Simulation summary

Compound & Case & Method & Remark & Infrared intensity per cell for polarization perpendicular to the surface [km/mol] \\
\hline
OH-terminated α-cristobalite SiO$_{2}$(101) with 4.9 single Si-OH groups per nm² & band of the antisymmetric Mo-N stretch of N bonded to two C and Mo (mixed with the symmetric N-C stretch of CH3 bonded to N; rock of CH3 bonded to N; one mode per cell) at the reacting site after the step O-Mo(NMe2)3* → O-MoH(NMe2)2* + MeN=CH2 (earlier: Mo(NMe2)4 binds at O-H and loses NMe2 as HNMe2), cell area 1.6 nm² & rev-vdW-DF2 & not checked against measurements; the product may have lower forms & 1.3 \\